Calculations on the aqueous equilibrium [TaF4(OH)2]⁻ ⇌ [TaOF4(OH)]²⁻ + H⁺ with DLPNO-CCSD(T)/CBS//B3LYP-D4 plus ωB97M-V/SMD solvation with no outer waters and a literature proton hydration energy (remark: the same calculation in ωB97M-V/SMD missed its lab check; the method's mean absolute error on like measurements is 4.4 log units) yield a pKa at 25 °C of 8.3. Calculations on the Σ9 (221)[1-10] symmetric tilt grain boundary in fluorite NiSi2 with RPBE (remark: not checked against measurements) yield a work of separation of 1.26 J/m². With HSE06 on r2SCAN geometries, we obtain for an O atom (bonded to 3 In and 1 Ga; 3.96 Å from the defect) at an O vacancy holding one H (charge -1; as H on metal; the missing O was bonded to 1 In and 3 Ga; nearest metals In at 2.0 Å, Ga at 2.1 Å, Ga at 2.2 Å, Ga at 2.4 Å and Ga at 3.2 Å) in amorphous ternary oxide containing indium and gallium in a mole ratio of 1 to 2 (remark: such values missed their lab check; a learned potential made the glass; metals trap two of the electrons, and in HSE06 such forms are almost never as stable as charge +1) a quadrupole coupling C_Q of ¹⁷O of 1.56 MHz. With harmonic transition-state theory on optB88-vdW//rev-vdW-DF2, we obtain for CH<sub>2</sub>C(CH<sub>2</sub>)NH<sub>2</sub>(ads) → CH<sub>2</sub>C(CH<sub>2</sub>)NH(ads) + H(ads) on Si-terminated CoSi<sub>2</sub>(111) (remark: the same calculation in rev-vdW-DF2 missed its lab check on barriers) a log10 of the forward rate constant in s⁻¹ (200 °C) of 4.6, a log10 of the forward rate constant in s⁻¹ (300 °C) of 6.0, a log10 of the forward rate constant in s⁻¹ (400 °C) of 7.1 and a log10 of the backward rate constant in s⁻¹ (300 °C, per site at unit coverages) of 4.0.